low-density SiO2 glass, reaction Si-O + HF → Si-F + H-O of one molecule with one Si-O bond, at one 1.62 Å bond picked as typical, with the attacked Si bonded to 4 O, and the leaving O to 2 Si at an angle of 125° to the bond; PBE0-D3(BJ) on r²SCAN+rVV10 geometries (remark: the glass is a bond-switching model; the attacked bond doesn't fully break); calculated E_g(Γ) at the transition state: 8.12 eV; calculated band gap E_g of the simulation cell (Γ point, product): 7.66 eV
amorphous SiCN:H dielectric whose H atomic fraction is 39% (represented by Si36N22C28H54), reaction Si-N + NH3 → Si-NH2 + H-N of one molecule with one Si-N bond, at one 1.79 Å bond picked for a low product, with the attacked Si bonded to 4 N, and the leaving N to 3 Si at angles of 112° and 127° to the bond; r²SCAN+rVV10 (remark: the glass is a bond-switching model); calculated electronic gap of the cell at k = 0 before the gas molecule enters: 3.89 eV; calculated Γ–Γ gap of the periodic cell at the reactant-complex geometry: 3.86 eV; calculated E_g(Γ) at the transition state: 3.79 eV; calculated band gap E_g of the simulation cell (Γ point, product): 3.86 eV
amorphous SiBCN with 8% H (modelled as Si28B24N54C8H10), reaction B-N + HF → B-F + H-N of one molecule with one B-N bond, at one 1.45 Å bond picked for a low transition state and for a low product, with the attacked B bonded to 3 N, and the leaving N to 1 H and 2 B at angles of 104° and 118° to the bond; PBE0-D3(BJ) on r²SCAN+rVV10 geometries (remark: the glass is a bond-switching model; this glass's gap and easiest reactions may be those of defects; the highest of 2 saddles; the attacked bond doesn't fully break); calculated E_g(Γ) at the transition state: 4.10 eV
glassy HfO2, reaction Hf-O + H2 → Hf-H + H-O of one molecule with one Hf-O bond, at one 1.92 Å bond picked for a low transition state, with the attacked Hf bonded to 7 O, and the leaving O to 2 Hf at an angle of 113° to the bond; r²SCAN+rVV10 (remark: a learned potential made the glass; the attacked bond doesn't fully break; a higher saddle may lie on the way); calculated E_g(Γ) at the transition state: 4.44 eV
amorphous phosphosilicate with a 1:8 phosphorus-to-silicon atom ratio (represented by Si32P4O74), reaction Si-O + HBr → Si-Br + H-O of one molecule with one Si-O bond, at one 1.62 Å bond picked as typical, with the attacked Si bonded to 4 O, and the leaving O to 2 Si at an angle of 148° to the bond; PBE0-D3(BJ) on r²SCAN+rVV10 geometries (remark: the glass is a bond-switching model); calculated electronic gap of the cell at k = 0 before the gas molecule enters: 7.79 eV; calculated Γ–Γ gap of the periodic cell at the reactant-complex geometry: 7.28 eV; calculated E_g(Γ) at the transition state: 6.57 eV; calculated band gap E_g of the simulation cell (Γ point, product): 7.29 eV
amorphous silicon nitride with 20 at.% incorporated H (SiN:H, simulated as Si44N62H26), reaction Si-H + HBr → Si-Br + H2 of one molecule with one Si-H bond, at one 1.48 Å bond picked for a low product, with the attacked Si bonded to 1 H and 3 N, and the leaving H to 1 Si; PBE0-D3(BJ) on r²SCAN+rVV10 geometries (remark: the glass is a bond-switching model); calculated electronic gap of the cell at k = 0 before the gas molecule enters: 5.20 eV; calculated Γ–Γ gap of the periodic cell at the reactant-complex geometry: 5.19 eV; calculated E_g(Γ) at the transition state: 4.50 eV; calculated band gap E_g of the simulation cell (Γ point, product): 5.10 eV
amorphous Al2O3, reaction Al-O + HF → Al-F + H-O of one molecule with one Al-O bond, at one 1.68 Å bond picked for a low product, with the attacked Al bonded to 4 O, and the leaving O to 2 Al at an angle of 125° to the bond; PBE0-D3(BJ) on r²SCAN+rVV10 geometries (remark: a learned potential made the glass); calculated electronic gap of the cell at k = 0 before the gas molecule enters: 6.23 eV
organosilicate glass (SiCOH) with CH3/Si = 1 (Si22C22O33H66 model), reaction Si-O + HCl → Si-Cl + H-O of one molecule with one Si-O bond, at one 1.63 Å bond picked as typical, with the attacked Si bonded to 3 O and 1 C, and the leaving O to 2 Si at an angle of 145° to the bond; PBE0-D3(BJ) on r²SCAN+rVV10 geometries (remark: the glass is a bond-switching model); calculated electronic gap of the cell at k = 0 before the gas molecule enters: 7.60 eV; calculated Γ–Γ gap of the periodic cell at the reactant-complex geometry: 7.75 eV; calculated E_g(Γ) at the transition state: 7.33 eV; calculated band gap E_g of the simulation cell (Γ point, product): 7.78 eV